Calculated properties

| compound | space group | method | formation energy per atom [eV atom⁻¹] |
|---|---|---|---|
| Ga<sub>2</sub>TiO<sub>5</sub> | Cmcm | MACE-MPA-0 (machine-learned potential) | -2.43 |
| ordered Mg<sub>0.5</sub>Zn<sub>0.5</sub>Pb<sub>3</sub>S<sub>4</sub> | P-1 | PBEsol | -0.62 |